HISS gives F_O in low-density a-InGaZnO4 (4.75 g/cm³) (O site with d(O–Ga) = 1.81 Å and d(O–In) = 2.05, 2.21 Å in the defect-free cell, ε_F at CBM, μ = ½E(F2) and ½E(O2)) (remark: a learned potential made the glass; not checked against measurements; one site in one model; may include the glass's own relaxation) a ΔE_f (charge +1) of 0.15 eV and a ΔE_f (charge -1) of 0.30 eV. optB88-vdW//rev-vdW-DF2 predicts that CHNC(CH3)NC adsorbed on Ru(0001) (remark: the same calculation in rev-vdW-DF2 missed its lab check) has a formation energy relative to CH4(g), NH3(g) and H2(g) of 4.24 eV. r2SCAN+rVV10//rev-vdW-DF2 predicts that CHCCCHO adsorbed on Mo(110) (remark: the same calculation in rev-vdW-DF2 missed its lab check) has a formation energy relative to CH4(g), H2O(g) and H2(g) of 3.23 eV. rev-vdW-DF2 predicts that Rh(cyclo[CH2CH2CHCHCH2CHCHCH])Cp adsorbed on Rh(111) (remark: this method missed its lab check; a bond is so stretched that an adsorbate may be little more than its pieces) has a formation energy referenced to solid Rh and gas-phase CH4 and H2 of 11.35 eV.